CoPt2Ni (P2/m), -1.2% biaxial strain in the (001) plane
functional: PBEsol
lowest optical-branch frequency at the BZ center (negative for an imaginary mode): 69.11 cm^-1

PbGe2Si2 (R3m)
functional: SevenNet-l3i5 (machine-learned potential)
lowest optical-branch frequency at the BZ center (negative for an imaginary mode): 26.18 cm^-1

α-As2Te3 (C2/m), -4.5% uniaxial strain along [001], other dimensions held
functional: rVV10
lowest optical-branch frequency at the BZ center (negative for an imaginary mode): 44.54 cm^-1

Ca2YCu3 (P4/mmm, No. 123)
functional: PET-MAD-S 1.6 (machine-learned potential)
lowest optical-branch frequency at the BZ center (negative for an imaginary mode): 59.12 cm^-1